Simulation summary

Si, N_Si–B_Si, charge -1, spin 1/2, about C3v symmetry, nucleus: Si with 4 Si at 2.36 to 2.39 Å, 8.16 Å from the atom with the most spin, mean of 6 alike | PBEsol on HSE06 geometries (remark: sensitive to the k-mesh; rough, as it's sensitive to the k-mesh; the isotropic part lacks core polarization) | isotropic ²⁹Si hyperfine coupling a: -10.8 MHz | axial ²⁹Si hyperfine coupling b (A∥ = a + 2b): -0.21 MHz
4H-SiC, Fe_Si, 4H polytype, charge -2, spin 2, on the hexagonal site of Si, about Cs symmetry, nucleus: Si with 4 C at 1.82 to 1.91 Å, 3.07 Å from the atom with the most spin, mean of 2 alike, the higher in isotropic coupling's size of 2 such | PBEsol on HSE06 geometries (remark: sensitive to the k-mesh; the isotropic part lacks core polarization) | isotropic ²⁹Si hyperfine coupling a: -5.60 MHz | axial ²⁹Si hyperfine coupling b (A∥ = a + 2b): -0.60 MHz